Calculated properties

Within DFT-r2SCAN, a Ba substitutional on Si in 4H-silicon carbide (on the 2a site with 4 C neighbours at a mean 1.88 Å) (remark: the spin is unsure) is found to have an on-site magnetic moment of Ba in the -1 charge state, integrated over the PAW sphere of 0.07 μB.